{"formula": "gas-phase reaction WF6 + HOSiH2OSiH2OH → W(OSiH2OSiH2OH)F5 + HF", "case": "second reactant: a molecular model of a pair of neighbouring silanols; surface modeled: silica", "xc": "ωB97X-D3(BJ)", "H-O Mayer bond order (longer reacting bond in the second reactant)": 0.93}
{"formula": "gas-phase reaction Hf(N(CH3)2)3Cp + HOSiH2OSiH2OH → Hf(OSiH2OSiH2OH)(N(CH3)2)3 + CpH", "case": "second reactant: a molecular model of a pair of neighbouring silanols; surface modeled: silica", "xc": "ωB97X-D3(BJ)", "H-O Mayer bond order (longer reacting bond in the second reactant)": 0.93}
{"formula": "gas-phase reaction Zr(N(CH3)2)4 + HOSiH2OSiH2OH → Zr(OSiH2OSiH2OH)(N(CH3)2)3 + HN(CH3)2", "case": "second reactant: a molecular model of a pair of neighbouring silanols; surface modeled: silica", "xc": "ωB97X-D3(BJ)", "H-O Mayer bond order (longer reacting bond in the second reactant)": 0.93}
{"formula": "gas-phase reaction WCl5 + HOSiH2OSiH2OH → W(OSiH2OSiH2OH)Cl4 + HCl", "case": "second reactant: a molecular model of a pair of neighbouring silanols; surface modeled: silica", "xc": "ωB97X-D3(BJ)", "H-O Mayer bond order (longer reacting bond in the second reactant)": 0.93}
{"formula": "gas-phase reaction Si(OCH3)3(CH2CH2CH3) + HOSiH2OSiH2OH → Si(OCH3)2(CH2CH2CH3)(OSiH2OSiH2OH) + CH3OH", "case": "second reactant: a molecular model of a pair of neighbouring silanols; surface modeled: silica", "xc": "ωB97X-D3(BJ)", "H-O Mayer bond order (longer reacting bond in the second reactant)": 0.93}